Simulation summary

- orthorhombic ordered Mg0.2Zn0.8O (space group Immm), (010)-oriented surface, thickness t = 4.3 Å: HISS theoretical band-gap energy 3.6 eV [observed: Mg0.2Zn0.8O (alloy, wurtzite, P63mc): optical gap = 3.75 eV (film, 300 K, nominal composition, Mg fraction 0.1725 by EDX, Tauc plot of absorption)]